Simulation summary

PBEsol run on Fe-Ir compound Fe3Ir8 (C2/m), +2.25% shear deformation between [001] and [010] finished: net magnetic moment μ = 0.64 μB/atom
rigid-ion Morse (force field) run on ordered Ba0.5Ca0.5SnO3 (P4/mmm) finished: bulk elastic modulus = 156 GPa
r2SCAN run on alpha-gallia (R-3c), biaxial ε∥ = +2.4%, (10-10) plane finished: directional harmonic mean hole mass ⟨1/mh*⟩⁻¹ = 1.239 m₀, elastic strain energy = 13.02 meV/atom, mean in-plane normal stress in the tension-positive convention = 8.936 GPa
SevenNet-0 (machine-learned potential) run on lanthanum cadmium sulfide La2CdS4 (Fd-3m) finished: formation enthalpy = -1.66 eV per atom